crystal  space group  case  functional  density of states within about 0.4 eV of the Fermi energy [states/eV per atom]
Ti2CoNiSi2  Pmn21  -  GGA-PBEsol  0.709
Si5C  P-6m2  Sn-on-Si substitution (Sn_Si) (site 3 of 5), sublattice concentration 1/30  GFN1-xTB (tight binding)  0.152
SiSn  Cm  -  r2SCAN+rVV10  0.094
Sn2GeSi  P3m1  neutral Si-on-Sn antisite (next to 3 Ge and 1 Si), 32-atom cell  r²SCAN  0.135
C15 V2Hf  -  -  rSCAN  2.100
Ni2LaAs2  Cmme  -  MS2  0.461
Ta2HfC3  P-3m1  neutral Ta-on-Hf antisite (Ta_Hf), 48-site supercell  DFT-LDA  0.269
Li2PtH2  I4/mmm  -  GGA-PBEsol  0.101
Ti2TaC2Si  P3m1  -  r²SCAN  0.323
Al5CuNbTi  P4/mmm  neutral Al-on-Ti antisite (Al_Ti), 32-site supercell  GGA-PBEsol  0.533
Y2PCl3  P4/mmm  neutral interstitial P (P_i), 24-site supercell  GGA-PBEsol  0.322
SnZnAsSb  R3m  neutral vacant Sb site (Va_Sb), 28-site supercell  GGA-PBEsol  0.234